Simulation summary

reaction 2 NiCp(NO)(g) + 10 Al(CH3)2Cl(g) → Ni2Al3(s) + 2 AlCp(g) + 5 Al(CH3)Cl2(g) + 2 HCN(g) + 2 CO(g) + 5 H2(g) + 11 CH3(g); r²SCAN+rVV10//rev-vdW-DF2 (remark: this method missed its lab check, putting depositions too far uphill); ΔE_el for the reaction 20.69 eV; reaction free energy at 200 °C with each gas at 1 bar 9.81 eV; reaction free energy at 300 °C with each gas at 1 bar 7.97 eV; reaction free energy at 400 °C with each gas at 1 bar 6.13 eV
reaction Rh(acac)3* + H* → Rh(acac)2* + Hacac* on Rh(211), Hacac: acetylacetone (enol), acac: acetylacetonate; harmonic transition-state theory on optB88-vdW//rev-vdW-DF2 (remark: the same calculation in rev-vdW-DF2 missed its lab check on barriers; the saddle is only one stage's, and another may be higher; DFT didn't follow the whole path); log₁₀(k_1/s⁻¹), forward step, per site with θ = 1 for each adsorbed reactant, T = 200 °C -2.8; log₁₀(k_1/s⁻¹), forward step, per site with θ = 1 for each adsorbed reactant, T = 300 °C 0.0; log₁₀(k_1/s⁻¹), forward step, per site with θ = 1 for each adsorbed reactant, T = 400 °C 1.9; log10 of the site-normalized backward rate constant in s⁻¹ at unit coverages, 300 °C -16.5
m-zirconia, complex of interstitial hydrogen and nitrogen substituting for oxygen, charge -1, spin 1/2, on the O site with 3 Zr at a mean 2.09 Å, about C1 symmetry, nucleus: Zr with 7 O at 2.03 to 2.30 Å, 3.97 Å from the atom with the most spin; HSE (remark: hardly checked against measurements for such a metal; this charge is never the stable one; much of the isotropic part may be the PAW potential's error; the isotropic part is numerically unsure by about 3 MHz; the orbital term is left out, and may be large; the isotropic part lacks core polarization); zirconium-91 principal hyperfine coupling (smallest in magnitude) 4.92 MHz; ⁹¹Zr hyperfine interaction tensor eigenvalue of second-largest magnitude 5.30 MHz; A(⁹¹Zr) principal value (largest in magnitude) 7.81 MHz
amorphous phase of In-Ga-Zn-O with 4:1:1 cation stoichiometry, Ga atom (bonded to 4 O at 1.82 to 1.93 Å), no defects, quench #3; r²SCAN with semicore states (remark: such values missed their lab check; a learned potential made the glass); ⁷¹Ga NMR quadrupolar coupling parameter C_Q 22.6 MHz
bulk crystalline MnCl2 [R-3m], etch reaction MnCl2(s) + PMe3(g) → MnCl2(PMe3)(g); ωB97M-V//r²SCAN+rVV10 (remark: only r2SCAN+rVV10 has a lab check's verdict); net reaction energy per atom removed 1.34 eV
β-silicon nitride, complex of phosphorus substituting for silicon and carbon substituting for silicon, lowest formation energy configuration for each q; HSE (remark: not checked against measurements); lowest eigenvalue of the elastic dipole tensor in charge state -1, with the Fermi level at the VBM (positive for lattice expansion) -13.5 eV; intermediate principal value of the elastic dipole tensor (positive = expansive) for charge state -1, Fermi level at the VBM -13.1 eV; largest principal value of the elastic dipole tensor in charge state -1 with the Fermi level at the VBM (positive for lattice expansion) 0.7 eV
hydroxylated (101) surface of α-cristobalite SiO2, 4.9 OH nm⁻², all single silanols, reaction O-SiMe2(NMe2)* + N2O → O-SiMe(NMe2)(OMe)* + N2 (oxidant's insertion; following O-H* + SiMe2(NMe2)2 → O-SiMe2(NMe2)* + HNMe2; the grafted Si is bonded to one O of the surface), A = 1.63 nm² per surface cell; transition-state theory on HSE06-D3(BJ)//r²SCAN+rVV10 (remark: not checked against measurements); common logarithm of the barrier-crossing frequency per free site, in s⁻¹, from the gas at 1 Torr and 100 °C -33.1; common logarithm of the barrier-crossing frequency per free site, in s⁻¹, from the gas at 1 Torr and 200 °C -25.5; common logarithm of the barrier-crossing frequency per free site, in s⁻¹, from the gas at 1 Torr and 300 °C -20.6; common logarithm of the barrier-crossing frequency per free site, in s⁻¹, from the gas at 1 Torr and 400 °C -17.0; common logarithm of the rate constant in s⁻¹ for the adsorbed reactant to cross the barrier at 100 °C -26.8; common logarithm of the rate constant in s⁻¹ for the adsorbed reactant to cross the barrier at 200 °C -18.6
Al3Sc [Pm-3m], Mg on Al's site at the antiphase boundary on (111), with a shift of 1/2[1-10], relative to its site in the bulk; RPBE on rescaled r²SCAN geometries (VASP) (remark: not checked against measurements); site energy ΔE with a coordination shell of 8 Al and 4 Sc, 1.1 Å from the central plane of the planar defect 0.079 eV; site energy ΔE with a coordination shell of 9 Al and 3 Sc, 1.1 Å from the central plane of the planar defect -0.238 eV
Co(PF3) adsorbed on Co(0001); rev-vdW-DF2 (remark: this method missed its lab check; a bond is so stretched that an adsorbate may be little more than its pieces; a ligand is bound by another atom than usual; some starts fell apart, so it may be short-lived); ΔE_form (ref. Co(s), HF(g), PH3(g), H2(g)) -1.78 eV
an O vacancy near the interface of amorphous Al2O3 on amorphous InGaZnO4, 0.7 Å into the amorphous InGaZnO4 from interface 2, at a site bonded to 1 Al + 1 Ga + 1 In, Fermi level at the VBM of amorphous InGaZnO4, against O2 molecules; HISS (remark: one site in one model; not converged with the cell's size; a lower structure may be missing; not checked against measurements); formation energy of the defect with charge q = +2 -2.14 eV
N-doped tetragonal (P42/nmc) HfO2 with N on 3.12% of anion sites and charge-compensating O vacancies on 1.56% of O sites, epitaxially matched to polar-phase (001) at +2% in-plane biaxial strain, oriented to minimize its own energy, Hf32O61N2 cell; r²SCAN+rVV10 (remark: not checked against measurements; the tetragonal cell is distorted, and is tetragonal only on average); average high-frequency dielectric constant ε_∞ 4.76
alpha-PtZr, structure optimized with r2SCAN, axes chosen so that b > c > a; PBEsol + Boltzmann transport with a constant mean free path (remark: the same calculation in r2SCAN missed its lab check; the lattice has imaginary phonons at 295 K in one or more functionals); apparent charge-carrier density from the modulus of the mean Hall constant at 295 K 2.36 ×10²² cm⁻³; Hall mobility per nm of mean free path at 295 K 1.50 cm²/Vs